{"formula": "MgMoZn8", "sg": "P-3m1", "xc": "r²SCAN", "average volume per atom [A^3/atom]": 14.6}
{"formula": "NaCa3Cu2O6", "sg": "Cm, #8", "xc": "r2SCAN+rVV10", "average volume per atom [A^3/atom]": 12.1}
{"formula": "La3Th", "sg": "Pm-3m, #221", "xc": "r²SCAN", "average volume per atom [A^3/atom]": 35.0}
{"formula": "Cd2SeCl2", "sg": "P3m1", "xc": "r2SCAN+rVV10", "average volume per atom [A^3/atom]": 26.0}